DFT results

When CaHf₂O₆Sr in Pmc2₁ is calculated with r²SCAN, the K/μ is 1.71, the longitudinal sound velocity is 6.38 km/s, the sound velocity v_T (shear mode) is 3.66 km/s, the mean acoustic wave velocity is 4.07 km/s, the Debye temperature θ_D is 512 K and the amorphous limit of the lattice thermal conductivity is 1.4 W/m-K. When AsCuO₆Te in P-31c is calculated with r²SCAN, the total DOS at the Fermi energy calculated with SOC is 0.21 per eV per atom. When PtSc6S4 in Cmcm is calculated with r²SCAN, the occupation n_5d per Pt atom is 8.9, the normalized first moment of the occupied Pt 5d projected density of states about E_F is -3.66 eV, the occupation n_3d per Sc atom is 1.9, the normalized first moment of the occupied Sc 3d projected density of states about E_F is -2.92 eV, the occupation n_3p per S atom is 4.8 and the normalized first moment of the occupied S 3p projected density of states about E_F is -5.54 eV. We ran r²SCAN on C₅HfTi₅ in C2/m and found that its R(450 nm) is 43 %, its R(550 nm) is 44 %, its R(633 nm) is 50 % and its R(650 nm) is 51 %. We ran r²SCAN on FeMnNi₁₄ in P4/mmm and found that its occupation n_3d per Mn atom is 5.7, its normalized first moment of the occupied Mn 3d projected density of states about E_F is -2.68 eV, its occupation n_3d per Fe atom is 6.6, its normalized first moment of the occupied Fe 3d projected density of states about E_F is -3.60 eV, its occupation n_3d per Ni atom is 8.8 and its normalized first moment of the occupied Ni 3d projected density of states about E_F is -2.35 eV. When AsLa₃Te₂ in Immm is calculated with r2SCAN+rVV10, the C_abs/V of a small sphere in water (400–700 nm) is 9.0 μm²/μm³ and the C_abs/V of a small sphere in water (700–1350 nm) is 22 μm²/μm³. When Sn₂Sr₂Zn in C2/m is calculated with r²SCAN, the interband ε_2 averaged over 800–2500 nm is 14. When K4NaZn3F12 in Im-3m is calculated with r²SCAN, the net magnetic moment μ is 0.05 μB per atom. We ran r²SCAN on Au₅Pd₄Zn in P4/mmm and found that its average partial charge on palladium by Bader partitioning is 0.07 e, its average partial charge on gold by Bader partitioning is -0.19 e and its average partial charge on zinc by Bader partitioning is 0.66 e. When Fe₃O₆Rb₅ in I-42d is calculated with r2SCAN+U, the calculated E_g^dir is 2.55 eV. We ran r²SCAN on Eu3Al2P4 in C2/c and found that its logarithmic derivative of the magnetic moment with respect to volume is 0.00 and its bulk modulus under hydrostatic loading is 56.8 GPa. When Hf₅Sb in C2/m is calculated with r²SCAN, the electric field gradient V_zz at Sb is -5.08 ×10²¹ V/m², the EFG asymmetry parameter η at the Sb site is 0.05, the absolute value of the nuclear quadrupole coupling constant of antimony is 66.7 MHz and the highest ν_NQR(Sb) is 20.0 MHz.